Compound & Space group & System & Theory & Remark & Result \\
\hline
Nb3CP2 & P-3m1 & - & MACE-MPA-0 (machine-learned potential) & - & softest optical mode frequency at q = 0 (negative if unstable) 47.73 cm-1 \\
MoW2Nb2 & Cm & +1.5% isotropic strain within the (001) plane & DFT-LDA & - & DOS near E_F (about ±0.2 eV) 0.526 states/eV per atom \\
NiRbGe3O8 & C2 & - & r²SCAN & - & magnetic moment per atom 0.00 Bohr magnetons per atom \\
Cu2AlTi & P4mm & - & r²SCAN & doubtful: it includes the strain energy of another functional's geometry & heat of formation -0.21 eV/atom \\
CuGeSb2Se5 & P3m1 & - & revPBE & - & DOS near E_F (about ±0.2 eV) 0.458 states/eV per atom \\
AlInPAs & R3m & - & MS2 & doubtful: it includes the strain energy of another functional's geometry & heat of formation -0.40 eV/atom \\
ordered W0.5Mo0.5N & Pmm2 & uniaxial [001] strain of -3.6% & LDA (VWN) & - & DOS near E_F (about ±0.2 eV) 0.499 states/eV per atom; mean magnitude of the group velocity on the Fermi surface 5.661 10⁵ m/s \\
HfCuN2 & P3m1 & uniaxial [0001] strain of -3% & DFT-LDA & - & DOS near E_F (about ±0.2 eV) 0.819 states/eV per atom; mean magnitude of the group velocity on the Fermi surface 2.689 10⁵ m/s; energy relative to the unstrained structure 10.81 meV atom⁻¹ \\
Zn4Se3Te & P3m1 & - & Stillinger-Weber (force field) & - & mean atomic volume 24.3 A^3/atom \\
TiSiO4 & Cmmm & - & PBE+U & - & softest optical mode frequency at q = 0 (negative if unstable) 153.8 cm-1 \\
dyscrasite (Ag3Sb) & Pmm2 & - & PBEsol+D3(BJ) & - & DOS near E_F (about ±0.2 eV) 0.274 states/eV per atom; mean magnitude of the group velocity on the Fermi surface 9.300 10⁵ m/s \\
Pt3Ir3Mn2B2 & P4mm & - & MACE-MPA-0 (machine-learned potential) & - & mean atomic volume 14.0 A^3/atom \\